Simulation summary

Q: What does GGA-PBEsol give for Mg2CdZnO4 (Pm) (-2% biaxial strain in the (001) plane) (remark: doubtful)?
A: The mean electronic relative permittivity is 4.148 and the long-wavelength refractive index (mean over directions) is 2.037.